{"compound": "the gas-phase ion-pair formation e⁻ + SiF → Si⁺ + F⁻ + e⁻", "method": "PBE0-D3(BJ)//ωB97X-D3(BJ)", "remark": "not checked against measurements", "minimum energy thermochemically required for the reaction at 0 K [eV]": 10.92}
{"compound": "the gas-phase dissociative electron attachment e⁻ + SnMe3(NC4H8) → SnMe3 + NC4H8⁻", "system": "ligand: pyrrolidino", "method": "ωB97M-V//ωB97X-D3(BJ)", "remark": "not checked against measurements", "minimum energy thermochemically required for the reaction at 0 K [eV]": 2.20}